First-principles data

Within PBEsol, the (001) CoPt surface (P4/nmm) (d_slab = 21.7 Å) is found to have a surface energy of 2.01 J/m2.

The (110) surface of TiW2 (I4/mmm) (11.1 Å film) was studied in HSE06 (remark: doubtful: it includes the strain energy of another functional's geometry), where its surface energy equals 2.86 J/m2.

The (100) surface of Ca2Ni2GaC (Immm) (8.0 Å film) was studied in PBEsol, where its surface energy equals 1.45 J/m2.

Within HSE06, the (010) Ti5TaN6 surface (C2/m) (d_slab = 13.5 Å) (remark: doubtful: it includes the strain energy of another functional's geometry) is found to have a surface energy of 2.67 J/m2.

Within MACE-MPA-0 (machine-learned potential), the (101) Ba4AsP surface (P4/mmm) (d_slab = 13.2 Å) is found to have a surface energy of 0.21 J/m2.

the (10-11) Pd2AgSn4 surface (R-3m) (d_slab = 11.2 Å) was studied in PBEsol, where its surface energy equals 0.76 J/m2.

Within r2SCAN, the (100) γ-tellurium(IV) oxide surface (P2_12_12_1) (d_slab = 4.3 Å) is found to have a surface energy of 0.18 J/m2.

the (101) Pd2AgCu3 surface (P4/mmm) (d_slab = 11.4 Å) was studied in PBEsol, where its surface energy equals 1.81 J/m2.

the (0001) Ag7Cu2 surface (R-3) (d_slab = 13.6 Å) was studied in PET-OMat-S (machine-learned potential), where its surface energy equals 0.71 J/m2.

The (100) surface of KBiO2 (C2/c) (12.8 Å film) was studied in PBEsol, where its surface energy equals 0.46 J/m2.

the (11-20) Ru4Rh3Ni surface (P-6m2) (d_slab = 5.4 Å) was studied in HSE06 (remark: doubtful: it includes the strain energy of another functional's geometry), where its surface energy equals 2.62 J/m2.

The (11-20) surface of Ti4AlSiC2 (P-6m2) (7.6 Å film) was studied in PET-OMat-S (machine-learned potential), where its surface energy equals 2.25 J/m2.

Within r2SCAN, the (10-10) MnFeAs surface (P-62m) (d_slab = 5.4 Å) is found to have a surface energy of 1.34 J/m2.

Within PBEsol, the (100) Ba2ScO4 surface (I4/mmm) (d_slab = 4.1 Å) is found to have a surface energy of 0.70 J/m2.

Within r2SCAN, the (11-20) surface of Co5Cu (P-6m2) (7.4 Å film) is found to have a surface energy of 2.36 J/m2.

the (110) Cd2OSe surface (I-42d) (d_slab = 7.9 Å) was studied in vdW-DF3-opt2 (remark: doubtful: it includes the strain energy of another functional's geometry), where its surface energy equals 0.59 J/m2.